Simulation summary

cubic HfMo2 [#227], +1% axial strain in the [110] direction | revPBE | computed band gap 0.0 eV; vs measured: unstrained HfMo2 (hP24 (Ni2Mn type), P63/mmc): band gap 0 eV (a metal, no gap)
hexagonal Ti3Pb [#194] | LAK | electronic DOS in a window of about ±0.2 eV centered on the Fermi energy 0.978 states/eV per atom
orthorhombic WGeSi [#63], -1.6% axial strain in the [100] direction | LDA | lattice constant a 4.514 Å | length of lattice vector b 7.990 Å | c lattice constant 4.591 Å | crystallographic density Dx 11.41 g cm⁻³ | mean NN distance 2.606 Å | min. W–1NN distance 2.596 Å
orthorhombic perovskite CaMnO3, ferromagnetic order | r²SCAN | net magnetization 0.6 μ_B/atom
tetragonal MgCoSn4 [#140] | PBE | net magnetization 0.0 μ_B/atom
hexagonal Ag9InSn2 [#187], -2.4% equibiaxial strain in (11-20) | PBE | perpendicular strain ε⊥ along the (11-20) normal 3.926 %
trigonal GeBi3SbTe7 [#156] | HSE06@PBE | computed band gap 0.8 eV
MgNiZn [Imma], at 3 GPa | PW91 | electronic DOS in a window of about ±0.2 eV centered on the Fermi energy 0.425 states/eV per atom
monoclinic Zr2SSe3 [#5] | MACE-MPA-0 (machine-learned potential) (remark: without LO-TO splitting) | highest-frequency Γ mode without LO–TO splitting 323 cm^-1
monoclinic GaAl2As2P [#8], +2.4% axial strain in the [100] direction | GFN1-xTB (tight binding) | volume 22 Å^3/atom
ReNbS2Te2, 2D sheet, strained +2.4% along both in-plane axes | HSE06 | computed band gap 1.0 eV
monoclinic TiVO4 [#7], +1.5% equibiaxial strain in (010) | PW91 | net magnetization 0.2 μ_B/atom